r2SCAN predicts that hexagonal ZrFe3Ge2(10-13) surface (P6_3/mmc) has a surface energy γ of 1.74 J/m2.
r2SCAN gives monoclinic Sc3Te2Se2(101) surface (C2/m) a surface energy γ of 0.46 J/m2.
r2SCAN gives orthorhombic TbNiGe2(001) surface (Cmcm) (without spin polarization) a surface energy γ of 1.08 J/m2.
r2SCAN gives tetragonal Hf5Hg3(001) surface (P4/mmm) a surface energy γ of 1.46 J/m2.
r²SCAN+rVV10 predicts that hexagonal Sc2BiSe(10-10) surface (P-6m2) has a surface energy γ of 0.93 J/m2.
r²SCAN+rVV10 gives monoclinic OsIn32As7P24(011) surface (P2) a surface energy γ of 0.79 J/m2.
r2SCAN predicts that cubic CdSc2S4(100) surface (Fd-3m) (remark: may be polar) has a surface energy γ of 0.80 J/m2.
r2SCAN gives the (210) face of β-brass (CuZn) (Pm-3m) a surface energy γ of 1.54 J/m2.